Crystal  Space group  System  Functional  Result
Ba2FeInO5  Cmc21  -  r2SCAN meta-GGA  site-averaged Fe spin moment (incl. induced contributions) 4.85 μ_B
orthorhombic Hf3Ge2P  Immm  -  r2SCAN meta-GGA  Fermi-level DOS projected onto Hf 5d orbitals (per eV per Hf atom) 0.45; Fermi-level DOS projected onto Ge 4s orbitals (per eV per Ge atom) 0.008; Fermi-level DOS projected onto Ge 4p orbitals (per eV per Ge atom) 0.20; Fermi-level DOS projected onto P 3p orbitals (per eV per P atom) 0.093
triclinic Ag(AsF6)2  P-1  -  r²SCAN+rVV10 shifted to the HSE06 gap  direct optical absorption onset E_onset at 1 μm⁻¹ 3.76 eV; theoretical optical absorption onset relative to Eg 0.77 eV; direct optical absorption onset E_onset at 10 μm⁻¹ 3.93 eV; direct absorption coefficient at 589 nm 0.00 per μm; photovoltaic efficiency limit of a 0.5 μm film from direct optical transitions 1.2 %
monoclinic Zn2MnO3  Cc  -  r²SCAN+U  me* (⊥ bc) 0.24 mₑ; electron mass parallel to the b-axis 0.24 mₑ; electron m* (∥ c) 0.25 mₑ
monoclinic Rb4AmF10  C2/m  -  r2SCAN meta-GGA  size of the spin moment per americium atom with spin-orbit interaction included 3.59 μ_B; total spin magnetic moment with spin-orbit coupling 4.83 μB per formula unit
cubic LaYB12  Fm-3m  -  r2SCAN meta-GGA  absorptive part of the interband relative permittivity at 3 eV 6.2; absorptive part of the interband relative permittivity at 5 eV 8.3
Ba4Mn3CmO12  C2/m  -  r²SCAN+U shifted to the HSE06 gap  long-wavelength refractive index 2.32; high-frequency dielectric constant ε∞ 5.39; index of refraction at 589 nm 2.56; birefringence in the long-wavelength limit 0.163; birefringence at a wavelength of 589 nm 0.297; direct optical absorption onset E_onset at 1 μm⁻¹ 2.31 eV
La2Bi7O14  P1  -  r²SCAN shifted to the HSE06 gap  theoretical optical absorption onset relative to Eg 0.13 eV; direct optical absorption onset E_onset at 10 μm⁻¹ 1.28 eV; direct absorption coefficient at 589 nm 4.9 per μm; photovoltaic efficiency limit of a 0.5 μm film from direct optical transitions 27.8 %
monoclinic Ag2CuFeF7  C2/c  -  r²SCAN+U  average electron effective mass 14.00 mₑ
monoclinic Sr3CuRhO6  C2/c  -  r2SCAN meta-GGA  electron eff. mass (15° off the (100) normal) 4.9 mₑ; me* (15° from [001]) 7.4 mₑ; electron mass parallel to the b-axis 13 mₑ
trigonal PmPdSbO6  P-31c  -  r²SCAN shifted to the HSE06 gap  refractive index for 589 nm light polarised normal to the c axis 2.31; refractive index at 589 nm for light polarized along c 2.16
Ag2ZnAlSe4  I-4  -  r²SCAN+rVV10  absorptive part of the interband relative permittivity at 3 eV 0.74; absorptive part of the interband relative permittivity at 5 eV 7.4
tetragonal LaPdSb2  P4/nmm  -  r²SCAN+rVV10  ρλ product along the least favorable axis 54.6 ×10⁻¹⁶ Ω m²
YRh3In2  P-3m1  -  r2SCAN meta-GGA  Re εr at 633 nm wavelength 2.3; imaginary part of the dielectric function at 633 nm 16
LiAgCuCl4  Imma  -  HSE06 hybrid DFT  theoretical minimum direct band gap 1.93 eV
Ni2AlP  P21/c  -  r2SCAN meta-GGA  volume 12.2 Å³ per atom
trigonal MnTiTeO6  P-31c  -  r²SCAN+U  electron occupation of the 3d subshell per manganese atom 5.1; centre of gravity of the occupied Mn 3d states with respect to the top of the valence band -1.91 eV; electron occupation of the 3d subshell per titanium atom 1.9; centre of gravity of the occupied Ti 3d states with respect to the top of the valence band -3.84 eV; electron occupation of the 5s subshell per tellurium atom 0.7; centre of gravity of the occupied Te 5s states with respect to the top of the valence band -9.95 eV
Pb2YbSbO6  C2/m  -  r2SCAN meta-GGA  electron occupation of the 6s subshell per lead atom 1.8; centre of gravity of the occupied Pb 6s states with respect to the top of the valence band -5.55 eV; electron occupation of the 6p subshell per lead atom 0.9; centre of gravity of the occupied Pb 6p states with respect to the top of the valence band -2.96 eV; electron occupation of the 5d subshell per ytterbium atom 1.4; centre of gravity of the occupied Yb 5d states with respect to the top of the valence band -4.08 eV
cubic K9Fe2S7  P2_13  -  r²SCAN+rVV10  average Bader volume of K 22.0 Å3; average Bader volume of Fe 14.6 Å3; average Bader volume of S 38.1 Å3
rhombohedral Ga3Cm(BO3)4  R32  -  r2SCAN meta-GGA  Cm 5f orbital occupancy per atom 7.1; center of gravity of occupied Cm 5f states relative to the valence band edge Ev -0.63 eV; electron occupation of the 2p subshell per boron atom 1.0; centre of gravity of the occupied B 2p states with respect to the top of the valence band -4.78 eV; electron occupation of the 2p subshell per oxygen atom 4.9; centre of gravity of the occupied O 2p states with respect to the top of the valence band -3.14 eV
monoclinic Y(CH3ON)2(HCO2)3  C2  -  r2SCAN meta-GGA  valence-band separation Ev1 − Ev2 0.06 eV
Ag2MgSnS4  I-4  -  r²SCAN shifted to the HSE06 gap  theoretical optical absorption onset relative to Eg 0.10 eV; direct optical absorption onset E_onset at 10 μm⁻¹ 2.97 eV; direct absorption coefficient at 589 nm 1.3 per μm; photovoltaic efficiency limit of a 0.5 μm film from direct optical transitions 21.2 %
CaRhPd2In4  R-3m  -  r2SCAN meta-GGA  hyperbolic bandwidth 0.00 eV; average imaginary part of the interband relative permittivity (800–2500 nm) 29
orthorhombic Pt2AuIn2  Immm  -  r2SCAN meta-GGA  electron occupation of the 5p subshell per indium atom 2.1; DOS-weighted average of E − EF over occupied In 5p states -4.12 eV
monoclinic Mg8Zn2Sn  C2/m  -  r2SCAN meta-GGA  density of states at the Fermi level with spin-orbit coupling 0.33 per eV per atom
cubic CsPaSe3  Pm-3m  -  r²SCAN+rVV10  shear modulus of elasticity 30.5 GPa; elastic modulus (E) 78.0 GPa; Poisson ratio (ν) 0.28; crystallographic density Dx 6.01 g/cc; bulk modulus (K) 59.2 GPa; universal anisotropy index (5G_V/GR + KV/KR − 6) 1.7
tetragonal Mg2Ru5AlB2  P4/mbm  -  r2SCAN meta-GGA  density of states at the Fermi level 0.71 per eV per atom
tetragonal CaIrGe  P4/nmm  193Ir nuclear gamma resonance (NGR) spectrum  r2SCAN meta-GGA  Ir IS vs. Ir metal -0.43 mm/s
trigonal LiMnScCl6  P-31c  -  r²SCAN+U  electron DOS effective mass 6.6 mₑ; effective conduction band density of states (300 K) 4.2e+20 per cm³; CB1–CB2 separation within the CBM spin channel 0.01 eV; hole effective mass 6.7 mₑ; hole density-of-states effective mass 9.9 mₑ; effective density of states for holes at T = 300 K 7.8e+20 per cm³
tetragonal Ca2Ir3AuGa4  P-4m2  -  r2SCAN meta-GGA  absorptive part of the interband relative permittivity at 3 eV 10; absorptive part of the interband relative permittivity at 5 eV 5.2
FrGaHP3O10  C2  -  r²SCAN shifted to the HSE06 gap  refractive index n for 589 nm light polarised at 55° to the c axis 1.57; b-axis refractive index at 589 nm 1.58; refractive index at 589 nm for light polarized at 34° to a 1.60
orthorhombic Pa3NpN7  Cmcm  -  r2SCAN meta-GGA  electron occupation of the 6d subshell per protactinium atom 1.8; centre of gravity of the occupied Pa 6d states with respect to the top of the valence band -3.30 eV; electron occupation of the 5f subshell per protactinium atom 1.5; centre of gravity of the occupied Pa 5f states with respect to the top of the valence band -1.70 eV; electron occupation of the 6d subshell per neptunium atom 1.8; centre of gravity of the occupied Np 6d states with respect to the top of the valence band -3.39 eV